{"compound": "the head-to-tail 90° domain wall on (011) in polar orthorhombic (Pca21) ZrO2", "system": "a twin that exchanges b and c, by the operation (-a,c,b)", "method": "HSE06 on r2SCAN+rVV10 geometries", "remark": "not checked against measurements", "wall energy [mJ/m²]": 513.2, "barrier for the whole wall to move one step (with oxygen staying in its cation tetrahedron) [mJ/m²]": 87.1}